First-principles data

DFT (r2SCAN) predicts that Mg2Ir3Sn [R-3m] has a quadrupole coupling size (Ir) of 580 MHz and a highest NQR line (Ir) of 290 MHz.

DFT (r2SCAN) predicts that a-Ca2Nb2O7 on a Si substrate (remark: a learned potential made the glass; this method failed its lab check) has an insulator density of 3.758 g/cm³ and an insulator's optical permittivity of 3.582.

DFT (r2SCAN) predicts that the La-Au-Ga compound La3Au2Ga4 [C2/m] has a field gradient Vzz (Au) of 46.0 ×10²¹ V/m², a field gradient's asymmetry (Au) of 0.11, a quadrupole coupling size (Au) of 608 MHz and a highest NQR line (Au) of 305 MHz.

DFT (r2SCAN) gives GdNb2O6 (gadolinium niobium oxide) [P-1] a magnetisation of 0.75 T.

r²SCAN + spin-orbit coupling predicts that the Mn-Co-Ga compound Mn3Co4Ga [I4/mmm] has an orbital moments (spins along c, Co) of 0.020 μB and an orbital moments (spins along a, Co) of 0.018 μB.

DFT (r2SCAN) gives the La-Hg compound LaHg2 [P6/mmm] a quadrupole coupling size (Hg) of 291 MHz and a highest NQR line (Hg) of 146 MHz.

hybrid DFT (HSE06) gives an oxygen divacancy (VO–VO) in beta-Ga2O3 a binding energy (positive if they attract) (Fermi level at mid-gap) of -0.82 eV, a binding energy (positive if they attract) (Fermi level at the conduction band's bottom) of 0.14 eV and a binding energy (positive if they attract) (between neutral defects) of 0.14 eV.

r²SCAN+rVV10 predicts that ZnGa2Te3S [P1] has a rms displacement along one axis at 298 K (Zn) of 0.119 Å, a rms displacement along one axis at 298 K (Ga) of 0.108 Å, a rms displacement along one axis at 298 K (Te) of 0.105 Å and a rms displacement along one axis at 298 K (S) of 0.107 Å.

r²SCAN+rVV10 and r²SCAN predicts that TlLuSe2 [R-3m] has an electron polaron mass of 1.6 m_e.

hybrid DFT (HSE06) gives Ba6Sn2P [P21/c] a calculated least direct gap of 0.82 eV and a calculated band gap with spin-orbit coupling of 0.73 eV.

r²SCAN + spin-orbit coupling predicts that Ba3SbBO3 [P63/mmc] has a undoped conductivity over relaxation time (c, 900 K) of 0.00033 ×10¹⁸ per Ω m s.

DFT (r2SCAN) predicts that the Nb-Pd-Pt compound Nb2PdPt [Cmmm] has a field gradient Vzz (Nb) of 2.35 ×10²¹ V/m² and a field gradient's asymmetry (Pd) of 0.30.

r²SCAN + spin-orbit coupling predicts that the Fe-Rh-Ga compound FeRhGa2 [P4/mmm] has a magnetic anisotropy constant of 0.34 MJ/m³ and a magnetic anisotropy energy of 0.11 meV per magnetic atom.

r²SCAN+rVV10 predicts that Hg2TlBr (mercury thallium bromide) [Cmcm] has a field gradient's asymmetry (Tl) of 0.14.

r²SCAN with HSE06 band edges predicts that an aluminum substitutional on magnesium (AlMg) in Mg2SiO4 [Fd-3m] (growth conditions giving the lowest defect formation energy) (remark: further charges may be stable) has a formation energy with Fermi level in mid gap of -0.17 eV.

DFT (r2SCAN) predicts that amorphous Sc1O1.29N0.14 on Si (remark: a learned potential made the glass; this method failed its lab check) has an insulator density of 3.642 g/cm³ and an insulator's optical permittivity of 4.440.